Simulation summary

[PBEsol] FeAsO4 (C2) (remark: doubtful): mean electron effective mass = 4.51 m_e
[LDA] BiTe2Br4 (P-1): formation energy = -0.70 eV/atom